DFT results

r2SCAN+rVV10 gives anatase TiO2 with 1 Sr for Ti and 2 Ta for Ti in 8 formula units (lowest arrangement found, stress-free, space group P1, the ideal anatase cell's axes a ≤ b) (remark: this method missed its lab check; the cell is polar, so this may be a frozen ferroelectric's response) a soft-mode frequency along the a axis of 236 1/cm, a b-axis soft-mode frequency of 112 1/cm, a polar soft-mode frequency ωSM along c of 239 1/cm, a soft-mode share of the a-axis lattice permittivity of 0.12, a soft-mode dielectric strength normalised to the sum over all polar phonons (E ∥ b) of 0.30 and a soft-mode share of the c-axis lattice permittivity of 0.10.
r2SCAN+rVV10 predicts that the Ruddlesden–Popper (RP) compound Sr2TiO4 ((001) film, -0.5% epitaxial strain, I4/mmm phase, ideal RP cell axes, a ≤ b) (remark: this method missed its lab check; r2SCAN+rVV10 missed a lab check of how strain shifts anatase's soft mode) has a soft-mode frequency along the a axis of 157 1/cm, a b-axis soft-mode frequency of 157 1/cm, a polar soft-mode frequency ωSM along c of 221 1/cm, a soft-mode share of the a-axis lattice permittivity of 0.64, a soft-mode dielectric strength normalised to the sum over all polar phonons (E ∥ b) of 0.64 and a soft-mode share of the c-axis lattice permittivity of 0.30.